Simulation summary

formula, case, method, remark, adsorption energy (negative if bound) [eV]
HF adsorbed on α-cristobalite SiO2(101) with 4.9 F per nm², "coverage 0.61 per nm², intact", r²SCAN+rVV10, not checked against measurements, -0.27
MgCp2 adsorbed on amorphous HfO2 with 6.7 OH per nm², "coverage 0.84 per nm², intact", r²SCAN+rVV10, "not checked against measurements; partly dissociated, with a bond stretched by over 18%; one small patch, and a learned potential made the glass", -1.66
"HCl adsorbed on hydroxylated α-Al2O3(0001), with 5.1 terminal OH and 5.1 bridging OH per nm²", "coverage 0.73 per nm², intact", ωB97M-V//r²SCAN+rVV10, "not checked against measurements; at best metastable, as a reacted form is lower in r2SCAN+rVV10", -0.22
"aniline adsorbed on Si(100)-(2×1), with one F on each dimer atom", "molecular adsorbate, areal density 0.85 nm⁻²", RPBE-D3//r²SCAN+rVV10, not checked against measurements, -0.45